Computed values

crystal	symmetry	functional	remark	structural energy difference relative to the P3m1 form [meV atom⁻¹]
3C-SiC	F-43m	PBEsol+D3	doubtful: it includes the strain energy of another functional's geometry	-1.06
molybdenum monocarbide	No. 194	PBE	doubtful: it includes the strain energy of another functional's geometry	-167.9
zinc tin arsenide	No. 160	PBEsol	doubtful: it includes the strain energy of another functional's geometry	-14.19
rocksalt zinc sulfide	No. 225	MACE-MPA-0+D3(BJ) (machine-learned potential)	-	237.1
Zn2SSe	No. 115	SevenNet-l3i5 (machine-learned potential)	-	-4.77
Cd2SeTe	No. 160	Stillinger-Weber (force field)	-	0.01
L10 titanium aluminide	-	TPSS	doubtful: it includes the strain energy of another functional's geometry	-318.6
SnSi2	No. 139	PET-MAD-S 1.6 (machine-learned potential)	-	435.2